Computed values

| compound | space group | system | method | near-Fermi-level density of states (DOS, window half-width ≈ 0.2 eV) [states/eV per atom] |
|---|---|---|---|---|
| Ni2CuIn4 | R-3m | - | DFT (LDA) | 0.524 |
| In₃Ni₂ | P3̄m1 | +1.2% axial strain in the [0001] direction | hybrid DFT (HSE06) | 0.258 |